Simulation summary

K4PdPtS4 (space group Cm) by DFT-HSE06 => calculated band gap 2.0 eV
rhombohedral TaTe2H (space group #160) by MACE-MPA-0+D3(BJ) (machine-learned potential) => energy of formation -0.4 eV/atom